- δ-gallium(II) selenide (space group No. 186), Cl substituting for Se (Cl_Se), crystallographic site 2a located at 0, 0, 0.36: r2SCAN+rVV10 with HSE06 band edges ZPL (h⁺ capture at q = 0) 1.13 eV, relaxation energy for hole capture in charge state 0 0.68 eV, mean energy of the phonons coupled to hole capture by a centre of charge 0 14 meV, lower bound to the Huang-Rhys S factor for hole capture at a centre in charge state 0 47.1, classical NMP hole-capture barrier (initial charge state 0) 0.08 eV, Eem (radiative h⁺ capture, initial charge 0) 0.46 eV
- TiAl3-type Pd3V, (001) surface plane, terminated by VPd over 2 Pd: r²SCAN work function 4.63 eV